First-principles data

Calculations on a vacant Si site on the Si-terminated (101) facet of WSi$_2$ in the C11b structure (ideal cut, lowest-energy termination) with r²SCAN + transition-state theory with r²SCAN vibrations (remark: this method missed its lab check on pure metals' adatoms; this ideal face wouldn't be stable in equilibrium; may not be converged with the cell's size) yield a log10 of the surface mass-transport diffusivity δD in cm³/s at 100 °C (along [010], stoichiometric crystal) of -52.7, a log10 of the surface mass-transport diffusivity δD in cm³/s at 300 °C (along [010], stoichiometric crystal) of -37.3 and a log10 of the surface mass-transport diffusivity δD in cm³/s at 400 °C (along [010], stoichiometric crystal) of -33.1.